Simulation summary

crystal & system & method & remark & result \\
\hline
amorphous SiO2 surface model (OH coverage = 4.1 nm⁻²) & band of the Si-O stretch of O bonded to Hf and Si (mixed with the motion of the slab's own bonds; Hf-O stretch of O bonded to Hf and Si; one mode per cell) at the reacting site after the step O-H* + HfCl4 → O-HfCl3* + HCl, 1.5 nm² supercell & PBEsol & not checked against measurements; one small patch, and a learned potential made the glass; the product may have lower forms; rough, from few k-points & IR intensity per cell summed over both in-plane directions 510 km/mol \\
clean Si(001)-2×1 & band of the antisymmetric Si-H stretch of SiH2 bonded to two Si (one mode per cell) at the reacting site after the step SiH2(g) → SiH2* (at the two atoms of one dimer (bare Si and bare Si)), 2.4 nm² cell & rev-vdW-DF2 & not checked against measurements; the product may have lower forms & IR intensity per cell from the dynamic dipole normal to the surface 0.0 km/mol \\
hydroxylated α-Al2O3(0001) (15.3 bridging OH/nm²) & band of the umbrella of CH3 bonded to O (mixed with the C-C stretch of CH bonded to two C; one mode per cell) at the reacting site after the step O-H* + Hf(MeCp)2Me(OMe) → O-Hf(MeCp)2(OMe)* + CH4, 1.4 nm² supercell & PBEsol & not checked against measurements; the product may have lower forms & IR intensity per cell from the dynamic dipole normal to the surface 0.6 km/mol \\
(2×1)-reconstructed Ge(100) surface with each dimer atom capped by a single H & band of the antisymmetric N-C stretch of CH3 bonded to N (mixed with the skeletal bend at Hf bonded to Ge and three N; rock of CH3 bonded to N; 3 modes per cell) at the reacting site after the step Ge-H* + Hf(NMe2)4 → Ge-Hf(NMe2)3* + HNMe2, 1.3 nm² supercell & r2SCAN+rVV10 & not checked against measurements; this method's intensities are noisy on Si and Ge, and weak ones by twofold or more; the product may have lower forms & IR intensity per cell from the dynamic dipole normal to the surface 19 km/mol \\